{"compound": "monolayer WSSe (S side down) on Co(0001)", "method": "r²SCAN+rVV10", "work of separation without relaxation [J m⁻²]": 1.12, "equilibrium interlayer distance d_eq [angstrom]": 2.26, "contact work function [eV]": 5.14, "vacuum level shift on adding the 2D layer [eV]": -1.23}
{"compound": "fcc Au (110)/orthorhombic Ba2ZnSb2 (011), coincidence cell 4", "method": "r²SCAN+rVV10 with HSE06 band edges", "remark": "this method failed a lab check: a barrier's change between two metals on one substrate", "barrier height Φ_Bn [eV]": 0.574, "barrier height Φ_Bp [eV]": 0.0415}
{"compound": "rhombohedral KLaO2 (0001) covered by hexagonal Co (0001)", "method": "r²SCAN+rVV10", "remark": "this method failed a lab check: work of separation", "work of separation [J m⁻²]": 0.431}
{"compound": "trigonal SrGeTeO6 (11-22) covered by fcc Cu (111), coincidence cell 2", "method": "r²SCAN+rVV10", "remark": "this method failed a lab check: work of separation", "work of separation [J m⁻²]": 1.26}